First-principles data

(001)-oriented polar orthorhombic ZrO₂ (space group Pca2_1) between short-circuited titanium-terminated TiN(111) electrodes, 10-cation-layer film, NaCl-type TiN coherently strained to it, single domain, atomically abrupt interfaces, cubic fluorite as the polarization reference by r²SCAN+rVV10 (remark: not checked against measurements; a band edge is near the Fermi level in r2SCAN+rVV10, so carriers may spill into the film) → mid-film out-of-plane polarization as a fraction of the bulk value 89 %
short-circuited W(110)/Hf₀.₅Zr₀.₅O₂(001)/W(110) capacitor with a polar Pca2_1 film, 8 cation layers thick, ordered cation sublattice, bcc W matched to the film's in-plane cell, single-domain model with abrupt interfaces, polarization taken relative to cubic fluorite, Ti-substituted first electrode plane at the top interface, polarization pointing toward that interface by r²SCAN+rVV10 (remark: not checked against measurements; a band edge is near the Fermi level in r2SCAN+rVV10, so carriers may spill into the film) → mid-film out-of-plane polarization as a fraction of the bulk value 79 %
short-circuited W(110)/HfO₂(001)/W(110) capacitor with a polar Pca2_1 film, single-domain ferroelectric 10 cation planes thick, misfit taken up by straining bcc W, abrupt interfaces, taking P = 0 for cubic fluorite by r²SCAN+rVV10 (remark: not checked against measurements) → mid-film out-of-plane polarization as a fraction of the bulk value 105 %
short-circuited Pt(111)/wurtzite Al₀.₆₇Sc₀.₃₃N(0001)/Pt(111) capacitor, 8 cation planes, ordered alloy with zigzag chains of the minority cation, fcc Pt strained to the film, abrupt single-domain model, first metal plane of the top electrode replaced by Ti, polarization pointing toward the top interface by r²SCAN+rVV10 (remark: not checked against measurements; an electrode reconstructed) → mid-film out-of-plane polarization as a fraction of the bulk value 95 %